Computed values

gas-phase TS for protolytic formation of InH3 from InH2F and H2 with release of HF, singlet pathway by ωB97X-D3(BJ) → In-F distance (breaking bond) 2.21 Å, In-F Mayer bond order (breaking bond) 0.38, H-H distance (breaking bond) 1.02 Å, H-H Mayer bond order (breaking bond) 0.46, In-H distance (forming bond) 1.97 Å, In-H Mayer bond order (forming bond) 0.47